First-principles data

Crystal	Symmetry	Case	Functional	Result
Ga<sub>2</sub>V<sub>4</sub>O<sub>9</sub>	C2/c, No. 15	-	r²SCAN+U	calculated density 5.38 g cm⁻³; E<sub>compound</sub> − E<sub>competing</sub> phases 34 meV atom⁻¹
Li4Ga3AlGe4	I-42m	-	r²SCAN	calculated density 4.35 g cm⁻³; E<sub>compound</sub> − E<sub>competing</sub> phases 1 meV atom⁻¹; cohesive energy 3.16 eV/atom
PtAl<sub>4</sub>Ge<sub>5</sub>	Cmmm, No. 65	-	r²SCAN	calculated density 5.30 g cm⁻³; E<sub>compound</sub> − E<sub>competing</sub> phases 46 meV atom⁻¹; cohesive energy 4.20 eV/atom; density of states at the Fermi energy 0.20 per eV per atom
GeSb2Se7	P-1	-	r²SCAN+rVV10	calculated density 5.34 g cm⁻³; E<sub>compound</sub> − E<sub>competing</sub> phases 64 meV atom⁻¹; cohesive energy 3.03 eV/atom
La2YB3N6	P-1	-	r²SCAN+rVV10	calculated density 5.59 g cm⁻³; E<sub>compound</sub> − E<sub>competing</sub> phases 15 meV atom⁻¹; cohesive energy 6.68 eV/atom
Fe<sub>3</sub>Co<sub>4</sub>Al	P4/mmm, No. 123	-	r²SCAN	calculated density 7.81 g cm⁻³; E<sub>compound</sub> − E<sub>competing</sub> phases -2 meV atom⁻¹; cohesive energy 4.87 eV/atom; density of states at the Fermi energy 0.18 per eV per atom
MnAu<sub>6</sub>Zn	Cmce, No. 64	-	r²SCAN	calculated density 16.08 g cm⁻³; E<sub>compound</sub> − E<sub>competing</sub> phases 9 meV atom⁻¹; cohesive energy 3.34 eV/atom; density of states at the Fermi energy 0.30 per eV per atom
Fe<sub>2</sub>Co<sub>12</sub>P<sub>7</sub>	P-6, No. 174	-	r²SCAN	calculated density 7.48 g cm⁻³; E<sub>compound</sub> − E<sub>competing</sub> phases 56 meV atom⁻¹; cohesive energy 4.67 eV/atom; density of states at the Fermi energy 0.29 per eV per atom
AgCrVO4	Pma2	-	r²SCAN+U	calculated density 5.86 g cm⁻³; E<sub>compound</sub> − E<sub>competing</sub> phases 60 meV atom⁻¹; density of states at the Fermi energy 0.05 per eV per atom
Ag<sub>3</sub>ScGeO<sub>5</sub>	P2/c, No. 13	-	r²SCAN	calculated density 6.60 g cm⁻³; E<sub>compound</sub> − E<sub>competing</sub> phases 44 meV atom⁻¹; cohesive energy 4.62 eV/atom
Ag<sub>3</sub>GaSiO<sub>5</sub>	Pna2<sub>1</sub>, No. 33	-	r²SCAN	calculated density 6.15 g cm⁻³; E<sub>compound</sub> − E<sub>competing</sub> phases 67 meV atom⁻¹; cohesive energy 4.49 eV/atom
BaCrRuH<sub>6</sub>	P4<sub>3</sub>, No. 78	-	r²SCAN	calculated density 4.80 g cm⁻³; cohesive energy 3.19 eV/atom
Zn3O	Pm	no spin	r²SCAN	calculated density 6.39 g cm⁻³; cohesive energy 2.60 eV/atom; density of states at the Fermi energy 0.13 per eV per atom
HfO(CO3)	P21/c	-	r²SCAN+rVV10	calculated density 5.86 g cm⁻³; E<sub>compound</sub> − E<sub>competing</sub> phases 74 meV atom⁻¹; cohesive energy 6.85 eV/atom
Ba3B12O2	I4/mmm	-	r²SCAN	calculated density 4.53 g cm⁻³; E<sub>compound</sub> − E<sub>competing</sub> phases 15 meV atom⁻¹; cohesive energy 6.09 eV/atom
ScAuGe	Pnma, No. 62	-	r²SCAN+D4	calculated density 9.68 g cm⁻³; density of states at the Fermi energy 0.119 per eV per atom